Computed values

Formula & Space group & Case & Theory & Remark & Result \\
\hline
(11-20) AlV surface & P-6m2 & 5.5 Å film & DFT (PBEsol) & - & mean NN distance 2.512 angstrom; film thickness (nucleus to nucleus) 4.179 angstrom; shortest interatomic distance 2.391 angstrom \\
(100) Na$_3$VO$_4$ surface & I-42m & 7.5 Å film & DFT (PBEsol) & - & mean NN distance 1.893 angstrom; film thickness (nucleus to nucleus) 6.998 angstrom; shortest interatomic distance 1.691 angstrom \\
(110) zinc-blende GaAs surface & F-43m & 12.2 Å film & DFT (PBE) & - & mean NN distance 2.473 angstrom; film thickness (nucleus to nucleus) 10.66 angstrom; shortest interatomic distance 2.457 angstrom \\
MoSn2 & P6222 & (0001) surface, 7.4 Å film & DFT (PBEsol) & - & mean NN distance 2.794 angstrom; film thickness (nucleus to nucleus) 5.176 angstrom; shortest interatomic distance 2.685 angstrom \\
(10-10) Pb$_3$SeTe$_2$ surface & P-3m1 & 3.9 Å film & DFT (PBE) & - & mean NN distance 2.935 angstrom; film thickness (nucleus to nucleus) 2.194 angstrom; shortest interatomic distance 2.871 angstrom \\
(0001) alpha-quartz SiO$_2$ surface & - & 5.5 Å film & DFT (PBEsol) & - & mean NN distance 1.578 angstrom; film thickness (nucleus to nucleus) 4.477 angstrom; shortest interatomic distance 1.525 angstrom \\
(111) antifluorite Ir$_2$P surface & - & 12.9 Å film & DFT (PBE) & - & mean NN distance 2.400 angstrom; film thickness (nucleus to nucleus) 11.07 angstrom; shortest interatomic distance 2.385 angstrom \\
(001) Sr$_2$PdO$_3$ surface & Immm & 12.7 Å film & DFT (r2SCAN) & - & mean NN distance 2.188 angstrom; film thickness (nucleus to nucleus) 10.51 angstrom; shortest interatomic distance 2.003 angstrom \\
In$_2$GaSe$_2$S & Cm & two-dimensional crystal, 1 layer & PBE+D3(BJ) & - & mean NN distance 2.532 angstrom; out-of-plane distance between the outermost atoms 5.290 angstrom; lattice parameter a 3.878 angstrom; b 20.17 angstrom \\
(11-20) CuPt-ordered GaAlAs$_2$ surface & - & 12.0 Å film & DFT (PBEsol) & - & mean NN distance 2.448 angstrom; film thickness (nucleus to nucleus) 10.55 angstrom; shortest interatomic distance 2.428 angstrom \\
CoZnOS & P3m1 & (11-20) surface, 5.2 Å film & DFT (PBEsol) & - & mean NN distance 1.973 angstrom; film thickness (nucleus to nucleus) 4.131 angstrom; shortest interatomic distance 1.851 angstrom \\
(0001) D019 Mg$_3$Sn surface & - & 13.0 Å film & DFT (PBEsol) & - & mean NN distance 3.096 angstrom; film thickness (nucleus to nucleus) 10.34 angstrom; shortest interatomic distance 3.081 angstrom \\
(100) GeSiO$_4$ surface & P-42$_1$m & 6.5 Å film & DFT (PBEsol) & - & mean NN distance 1.765 angstrom; film thickness (nucleus to nucleus) 6.216 angstrom; shortest interatomic distance 1.707 angstrom \\
(001) BaSiN$_2$ surface & Cmce & 7.6 Å film & DFT (PBEsol) & - & mean NN distance 1.938 angstrom; film thickness (nucleus to nucleus) 6.320 angstrom; shortest interatomic distance 1.649 angstrom \\
(110) AgAlTe$_2$ surface & I-42d & 6.6 Å film & DFT (LDA) & - & mean NN distance 2.593 angstrom; film thickness (nucleus to nucleus) 5.212 angstrom; shortest interatomic distance 2.522 angstrom \\
C & Fmmm & two-dimensional crystal, 1 layer & r²SCAN+rVV10 & - & mean NN distance 1.418 angstrom; out-of-plane distance between the outermost atoms 0.000 angstrom; lattice parameter a 2.456 angstrom \\
(10-10) 6H-ZnS surface & - & 7.8 Å film & DFT (PBE) & - & mean NN distance 2.238 angstrom; film thickness (nucleus to nucleus) 7.184 angstrom; shortest interatomic distance 2.098 angstrom \\
(11-20) hcp Re surface & - & 5.5 Å film & DFT (PBE) & - & mean NN distance 2.572 angstrom; film thickness (nucleus to nucleus) 3.808 angstrom; shortest interatomic distance 2.572 angstrom \\
TiFeI$_6$ & R3 & two-dimensional crystal, 1 layer & rVV10 & - & mean NN distance 2.792 angstrom; out-of-plane distance between the outermost atoms 3.244 angstrom; lattice parameter a 6.988 angstrom \\
(010) CaZn$_3$O$_4$ surface & Amm2 & 3.9 Å film & DFT (r2SCAN) & doubtful: the cells may differ in a second way, such as a distortion that only some of them made, so their differences needn't come from the stated change & mean NN distance 1.923 angstrom; film thickness (nucleus to nucleus) 2.796 angstrom; shortest interatomic distance 1.848 angstrom \\
Cd$_3$HgCl$_5$Br$_3$ & Cm & two-dimensional crystal, 2 layers & PBE+D3(BJ) & - & mean NN distance 2.699 angstrom; out-of-plane distance between the outermost atoms 9.366 angstrom; mean interlayer distance 6.084 angstrom \\
(110) WMoGe$_2$Si$_2$ surface & C2/m & 6.1 Å film & DFT (PBE) & - & mean NN distance 2.575 angstrom; film thickness (nucleus to nucleus) 5.069 angstrom; shortest interatomic distance 2.525 angstrom \\
(11-20) ZrVWC$_2$ surface & R3m & 6.2 Å film & DFT (PBEsol) & - & mean NN distance 2.034 angstrom; film thickness (nucleus to nucleus) 4.870 angstrom; shortest interatomic distance 1.962 angstrom \\
Ba2OS & R-3m & (11-20) surface, 4.1 Å film & DFT (PBEsol) & - & mean NN distance 2.553 angstrom; film thickness (nucleus to nucleus) 2.353 angstrom; shortest interatomic distance 2.410 angstrom \\
HfTi2 & - & (100) film, about 7 Å thick ({111} on the underlying cubic axes), with Nb for the outermost Ti & DFT (PBEsol) & - & mean NN distance 2.757 angstrom; out-of-plane distance between the outermost atoms 5.141 angstrom; nearest-neighbor distance between a substituted site and the rest of the film 2.671 angstrom \\
(111) Cu3Au-type TiZn$_3$ surface & - & 4.5 Å film & DFT (PBEsol) & - & mean NN distance 2.568 angstrom; film thickness (nucleus to nucleus) 2.624 angstrom; shortest interatomic distance 2.566 angstrom \\
(100) Zr$_4$TiC$_5$ surface & C2/m & 19.0 Å film & DFT (PBE) & - & mean NN distance 2.227 angstrom; film thickness (nucleus to nucleus) 17.70 angstrom; shortest interatomic distance 1.993 angstrom \\
GaSb & - & thin film exposing the (110) face, about 11 Å thick, with As for the outermost Sb & DFT (PBE) & - & mean NN distance 2.589 angstrom; out-of-plane distance between the outermost atoms 8.803 angstrom; nearest-neighbor distance between a substituted site and the rest of the film 2.502 angstrom \\
(010) TiVSi$_4$ surface & Amm2 & 5.2 Å film & DFT (PBEsol) & - & mean NN distance 2.470 angstrom; film thickness (nucleus to nucleus) 3.816 angstrom; shortest interatomic distance 2.397 angstrom \\
MoNbAs2 & P-3m1 & (10-10) surface, 5.8 Å film & DFT (PBEsol) & - & mean NN distance 2.568 angstrom; film thickness (nucleus to nucleus) 4.968 angstrom; shortest interatomic distance 2.530 angstrom \\
(001) Zr$_3$CN$_2$ surface & I4/mmm & 14.0 Å film & DFT (PBE) & - & mean NN distance 2.272 angstrom; film thickness (nucleus to nucleus) 11.67 angstrom; shortest interatomic distance 2.186 angstrom \\
BiSbTe$_3$ & R3m & two-dimensional crystal, 2 layers & PBE+D3(BJ) & - & mean NN distance 3.057 angstrom; out-of-plane distance between the outermost atoms 17.57 angstrom; mean interlayer distance 10.09 angstrom \\